Computed values

HSE gives CoSi₂(001)/Si₀.₅Ge₀.₅(001) interface with interstitial O (impurity sheet density 1.62×10¹⁴ cm⁻²) (remark: an idealized interface; the same calculation in r2SCAN failed its lab check) a ΔΦBn (doped − undoped) of 0.06 eV.